First-principles data

r²SCAN+rVV10 predicts that Rb₂K₃AgP₂ (space group P6₃/mmc, hexagonal) has a minimum silver–phosphorus bond distance d_min of 2.41 Å, a minimum potassium–phosphorus bond distance d_min of 3.18 Å, a minimum potassium–silver bond distance d_min of 3.34 Å and a minimum rubidium–phosphorus bond distance d_min of 3.36 Å.
r²SCAN predicts that Ba3Zn2Al4 (space group C2/m) has an imaginary dielectric function ε_2 (interband only) at 0.5 eV of 44, an imaginary dielectric function ε_2 (interband only) at 0.75 eV of 39, an imaginary dielectric function ε_2 (interband only) at 1 eV of 28, an imaginary dielectric function ε_2 (interband only) at 1.25 eV of 19, an imaginary dielectric function ε_2 (interband only) at 1.5 eV of 17 and an imaginary dielectric function ε_2 (interband only) at 2 eV of 16.
r²SCAN predicts that Ba₆RhPd₃ (space group P2₁/c, monoclinic) has a plasma frequency ω_p of 1.85 eV, a Fermi-surface rms average of v_F of 2.82 ×10⁵ m/s, a figure of merit ρ_0λ of 43.5 ×10⁻¹⁶ Ω m², a lowest Drude plasma frequency of 1.49 eV, a largest principal plasma frequency of 2.11 eV and a ρ_0λ along the best axis of 34.9 ×10⁻¹⁶ Ω m².
r²SCAN gives Hf₃Zr₂Al (space group Cmmm, orthorhombic) a Hf 5d partial density of states at the Fermi level per eV per Hf atom of 0.94, a Zr 4d partial density of states at the Fermi level per eV per Zr atom of 1.04 and an Al 3p partial density of states at the Fermi level per eV per Al atom of 0.23.